Simulation summary

Task: estimate the DFT (PBEsol) result for In5GaAsPSb4 [Cm].
Answer: enthalpy of mixing ΔH_mix from the Cm end members In5GaAs2Sb4 and In5GaP2Sb4 0.072 meV per atom